Within PBEsol, rhombohedral Pb3HgSe2Te2 (space group R3m, no. 160) (remark: doubtful) is found to have a mean electronic dielectric constant ε_∞ of 33.12 and a directionally averaged long-wavelength refractive index of 5.755.
Within r2SCAN+D4, hexagonal SiO2 (space group P6322, no. 182) (under +2.25% shear between [11-20] and [1-100]) (remark: doubtful: the cells may differ in a second way, such as a distortion that only some of them made, so their differences needn't come from the stated change) is found to have a mean electronic dielectric constant ε_∞ of 2.104. Experiment gives unstrained SiO2 (amorphous) an electronic permittivity of 2.25.
Within AK13, tetragonal MgTl2SnS4 (space group I-42m, no. 121) is found to have a mean electronic dielectric constant ε_∞ of 5.172 and a directionally averaged long-wavelength refractive index of 2.274.
monoclinic AlNbO4 was studied in r2SCAN+D3(BJ), where its mean electronic dielectric constant ε_∞ equals 3.899 and its directionally averaged long-wavelength refractive index equals 1.975.